PtSi2 in Pnnm, Al_Si center, 1 out of 16 / r2SCAN / electronic density of states near the Fermi level (within about 0.4 eV) 0.321 states/eV per atom
WMo5Al2 in P-4m2, neutral W vacancy, 32-atom cell / rev-vdW-DF2 / electronic density of states near the Fermi level (within about 0.4 eV) 0.548 states/eV per atom
Zn6Au6Ca in C2/m, Ag_Zn center (site 2 of 2), 1 out of 12 / SOGGA / electronic density of states near the Fermi level (within about 0.4 eV) 0.298 states/eV per atom
CsCl-type LaIn in Pm-3m / r2SCAN / electronic density of states near the Fermi level (within about 0.4 eV) 0.603 states/eV per atom
NbTiZr4N6 in P3m1, O_N center (site 2 of 6), 1 out of 24 / PBEsol (remark: doubtful: the cell isn't fully relaxed) / electronic density of states near the Fermi level (within about 0.4 eV) 0.375 states/eV per atom
NbSi7C8 in P-4m2, neutral V_Si center (site 3 of 3), 64-atom supercell / r2SCAN-L / electronic density of states near the Fermi level (within about 0.4 eV) 0.105 states/eV per atom
Heusler SnCo2Mn, Cu_Sn center, 1 out of 8 / PBEsol / electronic density of states near the Fermi level (within about 0.4 eV) 0.620 states/eV per atom / spin polarization around the Fermi energy 31.66 % / net spin magnetic moment per cell 38.34 μB / largest on-site spin moment 3.088 μB
MoTiN in P4/nmm, neutral V_N center, 24-atom supercell / vdW-DF-C09 / electronic density of states near the Fermi level (within about 0.4 eV) 0.537 states/eV per atom
CuAu3 in Pm-3m, Nb_Cu center, 1 out of 8 / r2SCAN / electronic density of states near the Fermi level (within about 0.4 eV) 0.423 states/eV per atom
P-AlTi3C / AM05 / electronic density of states near the Fermi level (within about 0.4 eV) 0.678 states/eV per atom
Al8Ir2Ge in C2/m / WC / electronic density of states near the Fermi level (within about 0.4 eV) 0.249 states/eV per atom
TaMo3Se7Te in P1, Sb substituting for Se (site 1 of 7), 1 in 14 / HSE06+D3(BJ) / electronic density of states near the Fermi level (within about 0.4 eV) 0.372 states/eV per atom
Sn4InAg15 in P4/mmm, neutral Sn_Ag center (site 1 of 6), 40-atom supercell / BEEF-vdW / electronic density of states near the Fermi level (within about 0.4 eV) 0.310 states/eV per atom
Sn5Ge4Si3 in Cm, neutral V_Si center (next to 3 Ge and 1 Si), 36-atom supercell / PBEsol / electronic density of states near the Fermi level (within about 0.4 eV) 0.188 states/eV per atom
MnCr3Hf2 in R-3m, neutral V_Hf center, 24-atom supercell / r2SCAN+rVV10 / electronic density of states near the Fermi level (within about 0.4 eV) 0.885 states/eV per atom
W2Mo9 in C2/m / SOGGA / electronic density of states near the Fermi level (within about 0.4 eV) 0.621 states/eV per atom
Ga4CuIr3Sr2 in P-4m2, neutral H_i center, 30-atom supercell / r2SCAN / electronic density of states near the Fermi level (within about 0.4 eV) 0.427 states/eV per atom
Pd3Fe2Mn2 in Imm2 / r2SCAN (remark: doubtful: it relaxed to a cell whose proportions differ from the given one's by over 8%) / electronic density of states near the Fermi level (within about 0.4 eV) 0.538 states/eV per atom / spin polarization around the Fermi energy -38.31 % / largest on-site spin moment 3.977 μB
Fe3Si in Fm-3m, In_Si center, with 25% indium / mBEEF / electronic density of states near the Fermi level (within about 0.4 eV) 0.766 states/eV per atom / spin polarization around the Fermi energy -40.48 %
Ni2PdCo in P4/mmm, Zn_Co center, 1 out of 8 / r2SCAN+rVV10 / electronic density of states near the Fermi level (within about 0.4 eV) 1.000 states/eV per atom / spin polarization around the Fermi energy -66.77 % / net spin magnetic moment per cell 26.38 μB / largest on-site spin moment 2.062 μB
MoSi2-type PdTi2, Be_Pd center, 1 out of 9 / HSE06 / electronic density of states near the Fermi level (within about 0.4 eV) 0.514 states/eV per atom
Ga2ZnPdSr in I-4m2, neutral V_Sr center, 25-atom supercell / r2SCAN / electronic density of states near the Fermi level (within about 0.4 eV) 0.424 states/eV per atom
ZrHfC2 in P3m1, Ta_Zr center (site 2 of 3), 1 out of 9 / r2SCAN / electronic density of states near the Fermi level (within about 0.4 eV) 0.136 states/eV per atom
Ti4N3 in R-3m / LDA (remark: doubtful: the average over energy may be far from the value at the Fermi level itself, and can even change the other way) / electronic density of states near the Fermi level (within about 0.4 eV) 0.481 states/eV per atom